Task: estimate the rVV10 result for V<sub>2</sub>CS<sub>2</sub> in P-3m1.
Answer: incompressibility 76 GPa

Q: What does PET-OMAD-S (machine-learned potential) give for Mg15Rh3CuHg2 in C2/m?
A: The incompressibility is 55 GPa.

Q: What does MACE-MPA-0 (machine-learned potential) give for Pu<sub>2</sub>Pt intermetallic in Pnma?
A: The incompressibility is 73 GPa.

Task: estimate the MACE-MPA-0 (machine-learned potential) result for Ca<sub>2</sub>MgRh<sub>2</sub> intermetallic in C2/m.
Answer: incompressibility 59 GPa

Q: What does DFT (PBEsol) give for Co2GaGe2 in P-3m1?
A: The incompressibility is 155 GPa.

Task: estimate the r2SCAN meta-GGA result for Zn<sub>2</sub>HgSSe<sub>2</sub> in P1.
Answer: incompressibility 63 GPa

Q: What does r2SCAN meta-GGA give for Ag2HgGeO2Te2 in C2?
A: The incompressibility is 58 GPa.

Q: What does SevenNet-0 (machine-learned potential) give for Hf<sub>3</sub>Zr<sub>3</sub>Ir<sub>4</sub>Cu<sub>2</sub> intermetallic in C2/m (remark: doubtful: it relaxed to a cell whose proportions differ from the given one's by over 8%)?
A: The incompressibility is 154 GPa.